DFT results

| crystal | space group | functional | result |
|---|---|---|---|
| GaAsSe | Pnma | DFT (r2SCAN) | net magnetization 0.0 μB/atom |
| ε-dititanium nitride(210) surface | P4_2/mnm | DFT (r2SCAN) | surface energy per unit area 2.4 J/m^2 |